Simulation summary

PET-OMat-S (machine-learned potential) run on Al5 Ni4 Rh1 (No. 123) finished: E_f = -0.73 eV/atom
HSE06 run on Cd3 S3 Te1 Zn1 (No. 156), under 1 GPa pressure finished: unit cell dimension a = 4.161 Å, c = 13.78 Å, crystallographic density D_x = 5.034 g/cc, nearest-neighbor distance averaged over all atoms = 2.502 Å, d_min(Cd–first shell) = 2.517 Å, maximum distance from Cd to its first-shell neighbors = 2.801 Å